α-CsCl [Pm-3m]; DFT (PBEsol); length of lattice vector a: 4.071 Å; ρ: 4.144 g cm⁻³; avg. NN distance r_NN: 3.525 Å; average distance between Cl and its 8 nearest neighbours: 3.526 Å; vs experimental value: a = 4.123 Å (CsCl type, 298 K), density 3.99 g/cm³ (cubic)
BN [F-43m], +2.4% uniaxial strain along [001]; DFT (PBE); E_strained − E_unstrained: 7.411 meV/atom; applied uniaxial stress (σ > 0 for tension): 17.28 GPa
trigonal CaZn2As2 [P-3m1]; WC; conduction-band effective mass: 0.20 mₑ
WSiC2 [P63mc]; DFT (PBEsol); average volume per atom: 12 Å3/atom